Simulation summary

With r2SCAN+rVV10, we obtain for a bilayer of H-WSTe (S-W-Te from the bottom) on MoSe2 in AbA AcA stacking (sites lettered from the bottom, anions in capitals, strained to a common lattice) (remark: not checked against measurements) a relative stacking energy (AbA BaB set to zero) of 73.32 meV per unit cell, a van der Waals gap (distance between facing atomic planes) of 3.742 Å and a dipole potential step (upper vacuum relative to lower vacuum) of 1433.8 mV.
With PBEsol on HSE06 geometries, we obtain for a gold substitutional complexed with a boron substitutional in Si-I (charge 0, spin 1, about C1 symmetry, nucleus: Si with 3 Si at 2.34 to 2.38 Å and 1 Au at 2.48 Å, 4.06 Å from the atom with the most spin) (remark: the ground state is unsure; the isotropic part lacks core polarization) an isotropic hyperfine constant a(²⁹Si) of -39.6 MHz and an anisotropic HF interaction constant b for ²⁹Si (defined by A∥ = a + 2b) of -8.91 MHz.